| formula | symmetry | system | theory | remark | formation energy [eV] |
|---|---|---|---|---|---|
| Al5P3As2 | I-4m2 | neutral As vacancy, 50-atom cell, from the pure elements | r2SCAN | - | 4.25 |
| KOSY | Pmm2, No. 25 | neutral K vacancy, 32-atom supercell, elemental reference states | SevenNet-l3i5 (machine-learned potential) | - | 2.18 |
| A15 Mo3Si | Pm-3n | neutral Si vacancy, 32-atom cell, Si-rich | PET-OMat-S (machine-learned potential) | - | 3.52 |
| AsK4PZn | R3m, No. 160 | neutral P antisite on the As site, 28-atom supercell, elemental reference states | SevenNet-l3i5 (machine-learned potential) | - | 0.21 |
| GeSi5 | P3m1, No. 156 | neutral F in an interstitial position, in the germanium-rich limit, using a cell of 24 atoms | PBEsol | - | -1.42 |
| MgAl2 | Cmmm | neutral Al vacancy (site 2 of 3), 36-atom cell, Mg-rich | r2SCAN | - | 0.74 |
| delta-MoN | P63mc | neutral B interstitial, 32-atom cell, Mo-rich | PET-OMat-S (machine-learned potential) | - | 3.39 |
| Al2GaInN4 | Cm, No. 8 | neutral Ga antisite on the In site (site 1 of 2), 32-atom supercell, elemental reference states | r2SCAN | doubtful: it includes the strain energy of another functional's geometry | -1.38 |